Computed values

Cl adsorbed on clean Ru(0001), coverage 5.3 nm⁻², 0.76 nm² cell by r2SCAN+rVV10 (remark: from a provisional projection) → mean Cl-Ru ICOHP (added Cl bonded to 3 Ru, in an fcc hollow) -1.81 eV, mean Cl-Ru bond order ICOBI (added Cl bonded to 3 Ru, in an fcc hollow) 0.26